Computed values

Formula; Case; Functional; Remark; Minimum Ru-Al distance from the solute [Å]; Minimum Ru-Sc distance from the solute [Å]; Voronoi volume VV of solute Ru [Å^3]
substitutional Ru on the Al site at the Al₃Sc(111)/Ti(0001) coincidence interface; most stable site, solute coverage 1 per 0.87 nm², surface-cell ratio 1:4, rotation angle 0°, Ti strain -1.6% and -1.6%; DFT-r2SCAN; an idealized interface, with no sites tried inside the Ti; 2.76; 2.78; 15.9